Computed values

rigid-ion Morse (force field) gives monoclinic ZrTiO4 (space group P2/c, no. 13) (-1% biaxial strain in the (010) plane) an elastic strain energy of 1.935 meV atom⁻¹ and an average in-plane stress (tensile positive) of -2.407 GPa.
MACE-MPA-0 (machine-learned potential) gives GeSi2O6 (space group C2) (-1.6% uniaxial strain along [001]) an elastic strain energy of 0.995 meV atom⁻¹ and a σ_uniaxial (tensile > 0) of -1.459 GPa.
AM05 predicts that rhombohedral GeSi7 (space group R3m, no. 160) (+1.6% biaxial strain in the (0001) plane) has a calculated Eg of 0.4 eV.
PBE predicts that B6Sb5N (space group P31m) has a formation energy from the elements of 0.4 eV/atom.
PBEsol predicts that rhombohedral Co3Sn2Se2 (space group R-3m, no. 166) (on the lattice of Co3Sn2S2) has an avg. NN distance rNN of 2.340 Å and an average distance from the Se site to its 3 nearest neighbors of 2.218 Å.
PET-OMAD-S (machine-learned potential) predicts that monoclinic In2GaP3 (space group Cm, no. 8) (-1.5% biaxial strain in the (001) plane) has an elastic strain energy of 4.810 meV atom⁻¹ and an average in-plane stress (tensile positive) of -2.214 GPa.
PET-MAD-S 1.6 (machine-learned potential) predicts that monoclinic Ta3WC4 (space group C2/c, no. 15) has an isotropic shear modulus μ (Hill approximation) of 152.5 GPa, a Hill Young's modulus EH of 386.9 GPa, a highest phonon frequency at q = 0 for the cell used in the calculation of 674.4 cm⁻¹, an energy relative to the C2/m ordering with 42% unlike pairs of -5.137 meV atom⁻¹, a VRH Poisson's ratio of 0.269 and a vL (polycrystal) of 5.718 km/s.
PBE predicts that cubic perovskite CsPbI3 has a calculated direct gap Eg,dir of 1.495 eV.
PBEsol predicts that trigonal TaNbC (space group P3m1, no. 156) (+4.5% biaxial strain in the (10-10) plane, other dimensions held) (remark: doubtful: the k-mesh, or the interpolation on it, may be too coarse) has a DOS near EF (about ±0.2 eV) of 0.274 states/eV per atom.
MACE-MPA-0 (machine-learned potential) predicts that cubic Ba2AgSb (space group Fm-3m, no. 225) (+1% biaxial strain in the (110) plane) has an elastic strain energy of 1.171 meV atom⁻¹ and an average in-plane stress (tensile positive) of 0.494 GPa.
PBE predicts that trigonal InScNP (space group P3m1, no. 156) has an elastic constant C13 of 55.23 GPa, an elastic constant C33 of 133.2 GPa and an elastic constant C44 of 21.99 GPa.
RPBE predicts that trigonal Be3Zn3SSe5 (space group P3m1, no. 156) has an effective mass of electrons of 0.22 mₑ.
Stillinger-Weber (force field) gives trigonal HgCd7S6Te2 (space group P3m1, no. 156) a minimum optical phonon frequency ω_min at the Γ point (imaginary modes negative) of 26.27 cm⁻¹.
GLLB-SC predicts that trigonal ZnHgSSe (space group P3m1, no. 156) (at 1.5 GPa) has a calculated direct gap Eg,dir of 1.025 eV.
r2SCAN gives RuNbO4 (space group Cmmm) (remark: doubtful: it includes the strain energy of another functional's geometry) a formation energy from the elements of -2.0 eV/atom.
PET-OMAD-S (machine-learned potential) gives monoclinic GaAl3O6 (space group Pm, no. 6) (+2.4% biaxial strain in the (001) plane) a volume of 10 Å³ per atom.